Computed values

a-InGaZnO4 (cooling rate 3 K/ps), Zn atom (bonded to 4 O; 2.92 Å from the defect) at an O vacancy (charge 0; the missing O was bonded to 1 In, 1 Ga and 2 Zn; nearest metals Zn at 1.7 Å, Ga at 1.8 Å, Zn at 2.3 Å, In at 2.4 Å and Zn at 2.9 Å); r²SCAN (remark: not checked against measurements; a learned potential made the glass; with the core hole its sign may differ); initial-state Zn 1s binding-energy shift (relative to its element's mean in the defect-free film) 0.39 eV; initial-state Zn 1s binding-energy shift (relative to the same atom without the defect) 0.17 eV
amorphous oxide with a metal composition of In:Ga:Zn = 4:2:3, Zn atom (bonded to 5 O; 3.94 Å from the defect) at an O vacancy holding one H (charge -1; as H on metal; the missing O was bonded to 1 In, 1 Ga and 2 Zn; nearest metals Zn at 1.6 Å, In at 2.0 Å, In at 2.2 Å, Zn at 2.3 Å and Ga at 3.0 Å); r²SCAN (remark: not checked against measurements; a learned potential made the glass; it may ionize in a larger cell; metals trap two of the electrons, and in HSE06 such forms are almost never as stable as charge +1; without the cell's charged background, about 0.2 eV higher per unit of positive charge; with the core hole its sign may differ); initial-state Zn 1s binding-energy shift (relative to its element's mean in the defect-free film) 0.02 eV; initial-state Zn 1s binding-energy shift (relative to the same atom without the defect) 0.00 eV
amorphous In-Ga-Zn oxide (In:Ga:Zn = 1:3:6), Zn atom (bonded to 4 O; 3.50 Å from the defect) at an O vacancy (charge +2; the missing O was bonded to 1 Ga and 3 Zn; nearest metals Zn at 1.9 Å, Zn at 2.4 Å, Ga at 2.8 Å, Zn at 3.0 Å and Zn at 3.1 Å); r²SCAN (remark: not checked against measurements; a learned potential made the glass; without the cell's charged background, about 0.2 eV higher per unit of positive charge; with the core hole its sign may differ); initial-state Zn 1s binding-energy shift (relative to its element's mean in the defect-free film) 0.19 eV; initial-state Zn 1s binding-energy shift (relative to the same atom without the defect) 0.26 eV
gallium zinc oxide (amorphous, 1 Ga per 2 Zn), Zn atom (bonded to 4 O; 3.59 Å from the defect) at an O vacancy holding two H (charge +2; as one H on metal and a hydroxyl; the missing O was bonded to 1 Ga and 3 Zn; nearest metals Ga at 1.9 Å, Zn at 1.9 Å, Zn at 2.1 Å, Zn at 2.8 Å and Zn at 3.3 Å); r²SCAN (remark: not checked against measurements; a learned potential made the glass; without the cell's charged background, about 0.2 eV higher per unit of positive charge; with the core hole its sign may differ); initial-state Zn 1s binding-energy shift (relative to its element's mean in the defect-free film) 0.18 eV; initial-state Zn 1s binding-energy shift (relative to the same atom without the defect) 0.32 eV
amorphous In-Zn oxide (In:Zn = 1:5), Zn atom (bonded to 5 O; 2.67 Å from the defect) at interstitial H (charge +1; as a hydroxyl; nearest metals Zn at 2.4 Å, Zn at 2.5 Å, Zn at 2.6 Å, Zn at 2.6 Å and Zn at 2.7 Å); r²SCAN (remark: not checked against measurements; a learned potential made the glass; includes a lasting rearrangement of the glass; without the cell's charged background, about 0.2 eV higher per unit of positive charge; with the core hole its sign may differ); initial-state Zn 1s binding-energy shift (relative to its element's mean in the defect-free film) -0.43 eV; initial-state Zn 1s binding-energy shift (relative to the same atom without the defect) 0.00 eV
amorphous In-Ga-Zn oxide (In:Ga:Zn = 1:1:4), Zn atom (bonded to 4 O; 2.55 Å from the defect) at an O vacancy holding two H (charge +2; as one H on metal and a hydroxyl; the missing O was bonded to 1 Ga and 2 Zn; nearest metals Ga at 1.8 Å, Zn at 1.9 Å, Zn at 2.9 Å, Ga at 3.3 Å and Zn at 3.4 Å); r²SCAN (remark: not checked against measurements; a learned potential made the glass; without the cell's charged background, about 0.2 eV higher per unit of positive charge; with the core hole its sign may differ); initial-state Zn 1s binding-energy shift (relative to its element's mean in the defect-free film) -0.20 eV; initial-state Zn 1s binding-energy shift (relative to the same atom without the defect) 0.21 eV
amorphous oxide with a metal composition of In:Ga:Zn = 2:1:1, Zn atom (bonded to 5 O; to 4 O without the defect; 3.45 Å from the defect) at interstitial H (charge -1; as a hydroxyl; nearest metals In at 2.7 Å, In at 2.8 Å, In at 2.9 Å, Ga at 2.9 Å and Ga at 2.9 Å); r²SCAN (remark: not checked against measurements; a learned potential made the glass; metals trap two of the electrons, and in HSE06 such forms are almost never as stable as charge +1; includes a lasting rearrangement of the glass; without the cell's charged background, about 0.2 eV higher per unit of positive charge; with the core hole its sign may differ); initial-state Zn 1s binding-energy shift (relative to its element's mean in the defect-free film) 0.06 eV; initial-state Zn 1s binding-energy shift (relative to the same atom without the defect) -0.33 eV
gallium zinc oxide (amorphous, 1 Ga per 5 Zn), Zn atom (with a share of the trapped electrons; neighbours O at 1.94, 1.95 and 1.99 Å; nearest metal Zn at 2.58 Å; 2.07 Å from the defect) at an O vacancy (charge 0; the missing O was bonded to 4 Zn; nearest metals Zn at 1.5 Å, Zn at 1.7 Å, Zn at 2.0 Å, Zn at 2.1 Å and Zn at 2.8 Å); r²SCAN (remark: not checked against measurements; a learned potential made the glass; with the core hole its sign may differ); initial-state Zn 1s binding-energy shift (relative to its element's mean in the defect-free film) 1.01 eV; initial-state Zn 1s binding-energy shift (relative to the same atom without the defect) 0.89 eV